Calculated properties

Compound & Space group & System & Functional & Remark & Energy of substitution [eV] \\
\hline
ordered GaTe0.5Se0.5 & P6_3mc & germanium at the gallium position (next to 1 Ga and 3 Te), 1/16 substitution & PBEsol+D3(BJ) & doubtful: it includes the strain energy of another functional's geometry & 0.9 \\